Computed values

With r2SCAN+rVV10, we obtain for a free-standing (210) film of 3 cation layers cut from brookite (Pbca) TiO2 (indexed on a 9.2 × 5.4 × 5.1 Å cell, bare) (remark: not checked against measurements) a surface formation energy (mean of both faces) of 1.1 J/m² and a vacuum-level difference ΔE$_{vac}$ between the two sides (absolute value) of 0.00 eV.

Calculations on a free-standing (101) slab of tetragonal (P42/nmc) HfO$_{2}$ with 5 cation layers (orientation given for a 3.6 × 3.6 × 5.2 Å bulk cell, each surface carrying 3 adsorbed NH$_{3}$ per 45 Å²) with r2SCAN+rVV10 (remark: not checked against measurements; it may have no barrier to the lower form; only metastable) yield a surface formation energy (mean of both faces, relative to the crystal and free NH3 at 0 K) of 0.4 J/m², an E$_{rel}$ w.r.t. monoclinic P21/c bulk and NH$_{3}$(g) at 0 K of 230.5 meV per cation, a ΔE$_{ads}$ per NH$_{3}$ vs. the bare slab (exothermic if negative) of -1.106 eV and an energy relative to the most stable structure found for this film of 5 meV per cation.

With LDA on r2SCAN+rVV10 geometries, we obtain for an M-phase (P21/c) Hf$_{0.5}$Zr$_{0.5}$O$_{2}$ (011) film with 8 layers of metal ions and vacuum on both sides (alternating Hf and Zr planes, 2×1 supercell, clean surfaces) (remark: not checked against measurements) a surface formation energy (mean of both faces) of 1.8 J/m², an energy with respect to the bulk monoclinic (P21/c) phase of 515.3 meV per cation and a vacuum-level difference ΔE$_{vac}$ between the two sides (absolute value) of 0.00 eV.

Calculations on an M-phase (P21/c) ZrO$_{2}$ (111) film with 2 layers of metal ions and vacuum on both sides (clean surface) with r2SCAN+rVV10 (remark: not checked against measurements) yield a surface formation energy (mean of both faces) of 1.5 J/m², an energy with respect to the bulk monoclinic (P21/c) phase of 1171.8 meV per cation and a vacuum-level difference ΔE$_{vac}$ between the two sides (absolute value) of 0.00 eV.

With r2SCAN+rVV10//rev-vdW-DF2, we obtain for the (100) surface of Mo5Si3 (space group I4/mcm) (outer planes as cut: Si2/Mo2/Mo2Si2/Mo2 at depths of 0.0/0.9/1.6/2.4 Å, axes: 9.7 × 9.7 × 4.9 Å) (remark: not checked against measurements) a surface formation energy (at mid-range chemical potentials) of 2.6 J/m².

With PBEsol, we obtain for the (01-19) surface of Ru (space group P63/mmc) (unreconstructed, vicinal to (0001)) (remark: not checked against measurements) a surface formation energy of 3.3 J/m².

With HSE06 on r2SCAN+rVV10 geometries, we obtain for free-standing GeO$_{2}$ in the rutile structure (P42/mnm, (001) slab, thickness = 7 cation layers) (clean surface) (remark: not checked against measurements) a surface formation energy (mean of both faces) of 2.2 J/m², a total energy referenced to the bulk rutile structure (space group P42/mnm) of 768.2 meV per cation and a vacuum-level difference ΔE$_{vac}$ between the two sides (absolute value) of 0.00 eV.

Calculations on a (110)-oriented IrSi surface (space group #62) (outer planes as cut: Si/Ir2/Si/Si at depths of 0.0/0.5/1.0/1.4 Å, axes: 5.6 × 3.3 × 6.3 Å) with r2SCAN+rVV10//rev-vdW-DF2 (remark: not checked against measurements) yield a surface formation energy of 2.5 J/m².

Calculations on a (011)-oriented HfSi surface (space group #62) (outer planes as cut: Si2/Hf2/Hf2/Si2 at depths of 0.0/0.8/1.6/2.4 Å, axes: 6.9 × 3.8 × 5.2 Å) with rev-vdW-DF2 (remark: not checked against measurements) yield a surface formation energy of 2.1 J/m².

Calculations on the (310) surface of CoSi (space group P213) (outer planes as cut: Si/Co/Si/Co at depths of 0.0/0.1/0.4/0.6 Å) with optB88-vdW//rev-vdW-DF2 (remark: not checked against measurements) yield a surface formation energy of 2.4 J/m².

With r2SCAN on r2SCAN+rVV10 geometries, we obtain for free-standing SnO$_{2}$ in the rutile structure (P42/mnm, (101) slab, thickness = 6 cation layers) (per face and per 27 Å² cell: 1 O exchanged, each for 2 F) (remark: not checked against measurements) a surface formation energy (mean of both faces, relative to the crystal and free HF and H2O at 0 K) of 0.6 J/m², an energy relative to the bulk rutile (P42/mnm) phase and free HF and H2O at 0 K of 173.1 meV per cation, a reaction energy ΔE$_{r}$ of the pristine film with HF, releasing H$_{2}$O, per O replaced by 2 F (negative if favourable) of -1.885 eV and a vacuum-level difference ΔE$_{vac}$ between the two sides (absolute value) of 0.00 eV.

Calculations on a (331)-oriented TiN surface (space group #225) (unreconstructed stepped surface with N-terminated (111) terraces, edge termination favoured by PBEsol at midpoint chemical potentials, minimum coordination number 3 (on N), N-deficient by 0.67 atoms per period vs. bulk and terraces) with PBEsol (remark: not checked against measurements) yield a surface formation energy (chemical potentials midway between the pure elements' limits) of 3.2 J/m².

Calculations on a (201)-oriented PtSi surface (space group #62) (outer planes as cut: Si/Pt/Pt/Si at depths of 0.0/0.1/1.1/1.2 Å, axes: 5.7 × 3.6 × 6.0 Å) with r2SCAN+rVV10//rev-vdW-DF2 (remark: not checked against measurements) yield a surface formation energy of 1.9 J/m².

Calculations on the (001) surface of CuAl (space group C2/m) (outer planes as cut: Al/Cu/Cu/Al2Cu at depths of 0.0/1.2/1.3/2.6 Å, axes: 12.1 × 4.1 × 6.9 Å) with optB88-vdW//rev-vdW-DF2 (remark: not checked against measurements) yield a surface formation energy (at mid-range chemical potentials) of 1.7 J/m².

Calculations on a free-standing (001) film of 6 cation layers cut from β (C2/m) Ga2O3 (indexed on a 12.2 × 3.0 × 5.8 Å cell, at -2% biaxial strain, bare) with one-shot HSE06 on r2SCAN+rVV10 orbitals and geometries (remark: not checked against measurements) yield a surface formation energy (mean of both faces, relative to the equally strained crystal) of 1.6 J/m², an energy relative to the bulk β (C2/m) phase without strain of 328.3 meV per cation and an energy of the equally strained crystal that it was cut from relative to the bulk β (C2/m) phase without strain of 27.6 meV per cation.

Calculations on a free-standing (10-10) film of 6 cation layers cut from wurtzite (P63mc) ZnO (2×1 cell, with 1 × (O replaced by 2 Cl) on each face per 34 Å² cell) with r2SCAN+rVV10 (remark: not checked against measurements) yield a surface formation energy (mean of both faces, relative to the crystal and free HCl and H2O at 0 K) of 0.1 J/m², an energy relative to the bulk wurtzite (P63mc) phase and free HCl and H2O at 0 K of 23.3 meV per cation, a reaction energy ΔE$_{r}$ of the pristine film with HCl, releasing H$_{2}$O, per O replaced by 2 Cl (negative if favourable) of -2.431 eV, a vacuum-level difference ΔE$_{vac}$ between the two sides (absolute value) of 0.01 eV and a change in ionization potential relative to the bare film (from the bulk VBM, averaged over both surfaces) of 0.89 eV.